Relaxed structures from a DFT study of PH3 adsorbed on hydroxylated α-Al2O3(0001), with 5.1 terminal OH and 5.1 bridging OH per nm²

They can include metastable forms and reference structures, such as a clean host or a free molecule. Learned potentials proposed many of the starting structures, and made any amorphous part.

A slab (Al56H31O98P), relaxed in r2SCAN+rVV10 with the first 56 atoms held:
186
Lattice="12.5758 0 0 -6.2879 10.891 0 0 0 29" pbc="T T F"
H 12.078 0.426 5.001
H 7.579 1.984 5.002
H 3.086 3.545 5.004
H -1.402 5.098 5.001
H 6.686 6.653 5.001
H 2.189 8.203 5
H -2.3 9.76 5
O 7.993 1.371 5.608
O 3.509 2.935 5.607
O -0.982 4.489 5.608
O 7.103 6.043 5.608
O 2.608 7.595 5.608
O -1.886 9.149 5.608
O 6.199 10.703 5.608
H 1.772 1.181 7.071
H 9.855 2.739 7.071
H 5.361 4.297 7.069
H 0.868 5.855 7.068
H -3.622 7.409 7.069
H 4.464 8.963 7.069
H -0.028 10.52 7.068
Al 7.934 1.521 7.303
Al 3.443 3.078 7.303
Al -1.048 4.633 7.303
Al 7.036 6.189 7.303
Al 2.545 7.744 7.303
Al -1.947 9.3 7.302
Al 6.138 10.855 7.303
O 1.209 1.086 7.858
O 9.293 2.642 7.858
O 4.803 4.198 7.859
O 0.311 5.755 7.858
O -4.18 7.31 7.858
O 3.904 8.866 7.857
O -0.588 10.422 7.856
O 10.981 0.625 8.012
O 3.784 1.529 8.037
O 6.489 2.181 8.012
O -0.707 3.085 8.038
O 1.997 3.737 8.011
O 7.378 4.64 8.038
O -2.493 5.293 8.012
O 2.887 6.196 8.038
O 5.591 6.848 8.012
O -1.605 7.752 8.038
O 1.1 8.405 8.012
O 6.479 9.307 8.038
O -3.392 9.96 8.012
O 1.988 10.864 8.038
Al 5.336 1.127 8.858
Al 0.845 2.683 8.858
Al 8.929 4.239 8.858
Al 4.438 5.795 8.858
Al -0.054 7.351 8.858
Al -4.545 8.906 8.858
Al 3.539 10.462 8.858
Al 2.733 0.52 9.205
Al 10.818 2.076 9.203
Al 6.325 3.632 9.202
Al 1.833 5.189 9.201
Al -2.658 6.746 9.203
Al 5.427 8.3 9.202
Al 0.935 9.856 9.202
O 4.303 0.08 10.101
O 6.744 0.548 10.127
O 9.609 0.965 10.138
O -0.185 1.633 10.101
O 2.254 2.103 10.13
O 5.114 2.519 10.142
O 7.898 3.191 10.097
O 10.339 3.661 10.128
O 0.625 4.076 10.139
O 3.405 4.746 10.097
O 5.847 5.214 10.125
O 8.708 5.632 10.139
O -1.087 6.304 10.098
O 1.355 6.772 10.126
O 4.217 7.187 10.138
O 7 7.86 10.096
O -3.134 8.331 10.132
O -0.275 8.744 10.141
O 2.509 9.414 10.095
O 4.951 9.883 10.129
O -4.764 10.299 10.144
Al 8.069 1.558 10.95
Al 7.169 6.229 10.948
Al 12.563 0.002 10.96
Al 3.576 3.116 10.956
Al -0.912 4.673 10.951
Al 2.679 7.783 10.951
Al -1.811 9.342 10.963
Al 5.401 1.034 11.464
Al 0.915 2.581 11.465
Al 8.998 4.144 11.46
Al 4.506 5.697 11.459
Al 0.012 7.257 11.46
Al -4.473 8.813 11.465
Al 3.613 10.364 11.459
O 8.364 0.072 12.265
O 11.223 0.488 12.289
O 1.091 0.954 12.336
O 3.862 1.626 12.285
O 6.729 2.046 12.288
O 9.173 2.513 12.317
O -0.625 3.183 12.274
O 2.235 3.6 12.287
O 4.677 4.068 12.318
O 7.459 4.734 12.275
O -2.255 5.158 12.288
O 0.185 5.626 12.314
O 2.966 6.295 12.271
O 5.829 6.707 12.278
O 8.275 7.18 12.315
O -1.523 7.856 12.283
O 1.34 8.268 12.283
O 3.784 8.734 12.318
O 6.563 9.408 12.279
O -3.154 9.826 12.306
O -0.711 10.292 12.316
Al 10.745 2.072 13.213
Al 6.246 3.626 13.222
Al 1.756 5.186 13.212
Al -2.731 6.744 13.221
Al 5.356 8.289 13.222
Al 0.864 9.848 13.204
Al 2.663 0.513 13.253
Al 8.147 1.467 13.544
Al -0.85 4.581 13.547
Al 7.237 6.129 13.54
Al 2.749 7.687 13.55
Al 3.638 3.023 13.553
Al -1.743 9.26 13.571
Al -6.233 10.797 13.561
O 7 0.403 14.38
O 9.693 1.06 14.378
O 2.482 1.981 14.423
O 5.187 2.62 14.377
O -2 3.525 14.403
O 0.701 4.18 14.369
O 6.087 5.081 14.404
O 8.785 5.731 14.377
O 1.592 6.638 14.401
O 4.294 7.279 14.379
O -2.891 8.197 14.421
O -0.188 8.842 14.38
O 5.185 9.748 14.41
O -4.692 10.385 14.413
O 6.856 7.726 14.512
O -0.314 1.504 14.567
O 7.774 3.05 14.577
O 3.276 4.62 14.557
O -1.214 6.172 14.562
O 2.384 9.28 14.556
O -2.094 10.859 14.583
Al 5.572 1.079 15.098
Al 1.03 2.64 15.118
Al 9.129 4.184 15.113
Al 4.641 5.734 15.115
Al 0.147 7.293 15.114
Al -4.353 8.822 15.119
Al 3.737 10.402 15.113
H 11.684 1.417 15.343
H 2.718 4.527 15.347
H 6.346 7.62 15.333
H 1.816 9.182 15.338
H 7.236 2.913 15.377
H -1.764 6.063 15.356
H -2.625 10.803 15.431
O 5.783 1.309 16.786
O 0.906 2.863 16.803
O 9.097 4.362 16.809
O 4.564 5.849 16.813
O 0.086 7.432 16.811
O -4.581 8.67 16.813
O 3.657 10.548 16.811
H 6.394 0.751 17.27
H -4.221 7.92 17.29
H 9.529 3.756 17.409
H 5.02 5.247 17.4
H 0.5 6.808 17.404
H 4.043 9.907 17.408
H 1.187 2.277 17.501
P 3.033 0.262 17.55
H 1.714 0.155 18.047
H 3.345 1.509 18.144
H -2.651 10.356 18.547

A slab (Al56H31O98P), relaxed in r2SCAN+rVV10 with the first 56 atoms held:
186
Lattice="12.5758 0 0 -6.2879 10.891 0 0 0 29" pbc="T T F"
H 12.078 0.426 5.001
H 7.579 1.984 5.002
H 3.086 3.545 5.004
H -1.402 5.098 5.001
H 6.686 6.653 5.001
H 2.189 8.203 5
H -2.3 9.76 5
O 7.993 1.371 5.608
O 3.509 2.935 5.607
O -0.982 4.489 5.608
O 7.103 6.043 5.608
O 2.608 7.595 5.608
O -1.886 9.149 5.608
O 6.199 10.703 5.608
H 1.772 1.181 7.071
H 9.855 2.739 7.071
H 5.361 4.297 7.069
H 0.868 5.855 7.068
H -3.622 7.409 7.069
H 4.464 8.963 7.069
H -0.028 10.52 7.068
Al 7.934 1.521 7.303
Al 3.443 3.078 7.303
Al -1.048 4.633 7.303
Al 7.036 6.189 7.303
Al 2.545 7.744 7.303
Al -1.947 9.3 7.302
Al 6.138 10.855 7.303
O 1.209 1.086 7.858
O 9.293 2.642 7.858
O 4.803 4.198 7.859
O 0.311 5.755 7.858
O -4.18 7.31 7.858
O 3.904 8.866 7.857
O -0.588 10.422 7.856
O 10.981 0.625 8.012
O 3.784 1.529 8.037
O 6.489 2.181 8.012
O -0.707 3.085 8.038
O 1.997 3.737 8.011
O 7.378 4.64 8.038
O -2.493 5.293 8.012
O 2.887 6.196 8.038
O 5.591 6.848 8.012
O -1.605 7.752 8.038
O 1.1 8.405 8.012
O 6.479 9.307 8.038
O -3.392 9.96 8.012
O 1.988 10.864 8.038
Al 5.336 1.127 8.858
Al 0.845 2.683 8.858
Al 8.929 4.239 8.858
Al 4.438 5.795 8.858
Al -0.054 7.351 8.858
Al -4.545 8.906 8.858
Al 3.539 10.462 8.858
Al 2.732 0.522 9.202
Al 10.817 2.078 9.202
Al 6.322 3.633 9.201
Al 1.834 5.188 9.204
Al -2.655 6.743 9.203
Al 5.425 8.3 9.201
Al 0.935 9.854 9.204
O 4.303 0.077 10.099
O 6.746 0.546 10.13
O 9.606 0.965 10.143
O -0.189 1.635 10.098
O 2.254 2.102 10.126
O 5.115 2.514 10.135
O 7.896 3.192 10.098
O 10.338 3.662 10.129
O 0.624 4.076 10.137
O 3.404 4.748 10.095
O 5.847 5.22 10.12
O 8.708 5.634 10.139
O -1.084 6.301 10.104
O 1.354 6.772 10.13
O 4.217 7.192 10.138
O 6.999 7.862 10.099
O -3.135 8.326 10.129
O -0.273 8.743 10.14
O 2.508 9.416 10.103
O 4.95 9.886 10.13
O -4.765 10.298 10.141
Al 7.165 6.229 10.949
Al -1.809 9.336 10.949
Al 12.562 0.007 10.951
Al 8.064 1.562 10.952
Al 3.577 3.117 10.962
Al -0.906 4.671 10.959
Al 2.679 7.778 10.959
Al 5.398 1.035 11.46
Al 0.918 2.592 11.463
Al 8.998 4.149 11.454
Al 4.497 5.699 11.46
Al 0.026 7.237 11.476
Al -4.479 8.812 11.46
Al 3.606 10.367 11.459
O 8.362 0.076 12.29
O 11.217 0.494 12.291
O 1.088 0.954 12.317
O 3.868 1.631 12.285
O 6.73 2.04 12.289
O 9.167 2.516 12.318
O -0.632 3.19 12.263
O 2.226 3.587 12.289
O 4.695 4.054 12.271
O 7.463 4.743 12.268
O -2.256 5.158 12.29
O 0.205 5.616 12.349
O 2.965 6.312 12.27
O 5.827 6.715 12.284
O 8.27 7.184 12.322
O -1.52 7.849 12.279
O 1.336 8.274 12.294
O 3.782 8.748 12.328
O 6.561 9.411 12.284
O -3.155 9.821 12.291
O -0.709 10.294 12.321
Al 2.663 0.525 13.214
Al 10.744 2.088 13.187
Al 6.239 3.633 13.191
Al -2.735 6.737 13.212
Al 5.347 8.297 13.219
Al 0.859 9.853 13.216
Al 1.811 5.154 13.32
Al 7.227 6.131 13.546
Al -1.745 9.243 13.543
Al -6.234 10.822 13.55
Al 8.138 1.472 13.557
Al 3.634 3.071 13.57
Al -0.842 4.579 13.552
Al 2.746 7.684 13.552
O 6.988 0.422 14.427
O 9.704 1.077 14.397
O 2.506 1.948 14.425
O 5.2 2.625 14.379
O -2.013 3.529 14.404
O 0.651 4.147 14.428
O 6.079 5.077 14.389
O 8.781 5.738 14.385
O 1.589 6.66 14.431
O 4.297 7.292 14.391
O -2.897 8.193 14.409
O -0.2 8.852 14.39
O 5.198 9.765 14.419
O -4.692 10.401 14.395
O -0.284 1.559 14.544
O 3.255 4.625 14.454
O -2.113 10.832 14.542
O 7.769 3.064 14.555
O -1.223 6.179 14.563
O 6.863 7.722 14.564
O 2.379 9.293 14.563
Al 4.558 5.671 15.047
Al 5.519 1.073 15.096
Al 9.115 4.187 15.103
Al 0.135 7.3 15.116
Al -4.355 8.838 15.089
Al 3.737 10.404 15.105
H 11.601 1.51 15.222
Al 1.139 2.666 15.215
H 7.158 3.004 15.306
H -1.788 6.084 15.346
H 6.271 7.593 15.323
H 1.801 9.195 15.338
H -2.662 10.726 15.335
H 2.606 4.294 15.802
O 2.1 3.735 16.506
O 5.335 1.184 16.8
O 9.048 4.327 16.808
O 4.58 5.724 16.774
O 0.057 7.419 16.823
O -4.382 8.99 16.805
O 3.697 10.525 16.821
H 2.798 3.345 17.048
H 5.278 5.272 17.247
P 0.647 1.241 17.348
H 5.737 0.552 17.395
H 9.331 3.636 17.405
H 0.557 6.822 17.378
H -3.94 8.353 17.367
H 3.924 9.768 17.364
H -5.011 10.86 17.362
H 11.886 0.836 17.578
H 0.983 1.733 18.624

A slab (Al56H31O98P), relaxed in r2SCAN+rVV10 with the first 56 atoms held:
186
Lattice="12.5758 0 0 -6.2879 10.891 0 0 0 29" pbc="T T F"
H 12.078 0.426 5.001
H 7.579 1.984 5.002
H 3.086 3.545 5.004
H -1.402 5.098 5.001
H 6.686 6.653 5.001
H 2.189 8.203 5
H -2.3 9.76 5
O 7.993 1.371 5.608
O 3.509 2.935 5.607
O -0.982 4.489 5.608
O 7.103 6.043 5.608
O 2.608 7.595 5.608
O -1.886 9.149 5.608
O 6.199 10.703 5.608
H 1.772 1.181 7.071
H 9.855 2.739 7.071
H 5.361 4.297 7.069
H 0.868 5.855 7.068
H -3.622 7.409 7.069
H 4.464 8.963 7.069
H -0.028 10.52 7.068
Al 7.934 1.521 7.303
Al 3.443 3.078 7.303
Al -1.048 4.633 7.303
Al 7.036 6.189 7.303
Al 2.545 7.744 7.303
Al -1.947 9.3 7.302
Al 6.138 10.855 7.303
O 1.209 1.086 7.858
O 9.293 2.642 7.858
O 4.803 4.198 7.859
O 0.311 5.755 7.858
O -4.18 7.31 7.858
O 3.904 8.866 7.857
O -0.588 10.422 7.856
O 10.981 0.625 8.012
O 3.784 1.529 8.037
O 6.489 2.181 8.012
O -0.707 3.085 8.038
O 1.997 3.737 8.011
O 7.378 4.64 8.038
O -2.493 5.293 8.012
O 2.887 6.196 8.038
O 5.591 6.848 8.012
O -1.605 7.752 8.038
O 1.1 8.405 8.012
O 6.479 9.307 8.038
O -3.392 9.96 8.012
O 1.988 10.864 8.038
Al 5.336 1.127 8.858
Al 0.845 2.683 8.858
Al 8.929 4.239 8.858
Al 4.438 5.795 8.858
Al -0.054 7.351 8.858
Al -4.545 8.906 8.858
Al 3.539 10.462 8.858
Al 2.733 0.52 9.204
Al 10.818 2.076 9.203
Al 6.325 3.632 9.202
Al 1.833 5.189 9.201
Al -2.658 6.746 9.203
Al 5.427 8.3 9.202
Al 0.935 9.856 9.202
O 4.303 0.08 10.101
O 6.744 0.548 10.127
O 9.609 0.965 10.138
O -0.185 1.633 10.101
O 2.254 2.103 10.13
O 5.114 2.519 10.142
O 7.898 3.191 10.097
O 10.339 3.661 10.128
O 0.624 4.076 10.139
O 3.405 4.746 10.097
O 5.847 5.214 10.125
O 8.708 5.632 10.139
O -1.087 6.305 10.098
O 1.355 6.772 10.126
O 4.217 7.187 10.137
O 7 7.86 10.096
O -3.134 8.331 10.132
O -0.275 8.744 10.141
O 2.509 9.414 10.095
O 4.951 9.883 10.129
O -4.764 10.299 10.143
Al 8.069 1.558 10.95
Al 7.169 6.229 10.948
Al 12.563 0.002 10.959
Al 3.576 3.116 10.955
Al -0.913 4.673 10.951
Al 2.679 7.783 10.951
Al -1.811 9.342 10.963
Al 5.401 1.034 11.464
Al 0.915 2.581 11.465
Al 8.998 4.144 11.46
Al 4.506 5.697 11.458
Al 0.012 7.257 11.46
Al -4.473 8.813 11.465
Al 3.613 10.364 11.459
O 8.364 0.072 12.265
O 11.223 0.487 12.288
O 1.091 0.954 12.336
O 3.862 1.627 12.284
O 6.729 2.046 12.288
O 9.173 2.513 12.316
O -0.625 3.183 12.274
O 2.235 3.6 12.287
O 4.677 4.068 12.318
O 7.459 4.734 12.275
O -2.255 5.158 12.288
O 0.185 5.626 12.314
O 2.966 6.295 12.271
O 5.829 6.707 12.278
O 8.276 7.18 12.315
O -1.523 7.856 12.283
O 1.339 8.268 12.283
O 3.784 8.734 12.318
O 6.563 9.408 12.278
O -3.154 9.826 12.305
O -0.711 10.292 12.316
Al 10.745 2.072 13.213
Al 6.247 3.626 13.222
Al 1.756 5.186 13.212
Al -2.731 6.744 13.221
Al 5.356 8.289 13.221
Al 0.864 9.848 13.204
Al 2.663 0.513 13.253
Al 8.147 1.466 13.544
Al -0.85 4.581 13.547
Al 7.238 6.129 13.54
Al 2.749 7.688 13.549
Al 3.638 3.023 13.553
Al -1.743 9.26 13.57
Al -6.233 10.796 13.56
O 7 0.402 14.38
O 9.693 1.06 14.377
O 2.482 1.981 14.423
O 5.187 2.62 14.377
O -2 3.525 14.402
O 0.701 4.179 14.369
O 6.088 5.081 14.403
O 8.785 5.731 14.377
O 1.593 6.638 14.401
O 4.294 7.279 14.379
O -2.891 8.198 14.421
O -0.188 8.842 14.38
O 5.185 9.747 14.409
O -4.692 10.385 14.413
O 6.856 7.727 14.511
O -0.315 1.504 14.566
O 7.773 3.049 14.576
O 3.276 4.62 14.556
O -1.214 6.172 14.562
O 2.384 9.28 14.556
O -2.094 10.86 14.582
Al 5.572 1.079 15.098
Al 1.028 2.64 15.118
Al 9.129 4.184 15.113
Al 4.64 5.734 15.114
Al 0.148 7.293 15.113
Al -4.353 8.823 15.119
Al 3.737 10.402 15.113
H 11.683 1.417 15.343
H 2.719 4.526 15.346
H 6.345 7.622 15.332
H 1.816 9.182 15.338
H 7.236 2.912 15.377
H -1.762 6.061 15.357
H -2.626 10.805 15.43
O 5.788 1.31 16.785
O 0.898 2.862 16.802
O 9.096 4.363 16.808
O 4.564 5.846 16.813
O 0.088 7.432 16.811
O -4.583 8.673 16.814
O 3.661 10.549 16.811
H 6.397 0.749 17.268
H -4.23 7.921 17.291
H 9.526 3.756 17.409
H 5.02 5.243 17.399
H 0.507 6.809 17.403
H 4.049 9.909 17.406
P 3.039 0.271 17.546
H 1.16 2.27 17.503
H 1.723 0.163 18.051
H 3.357 1.514 18.143
H -2.639 10.359 18.534
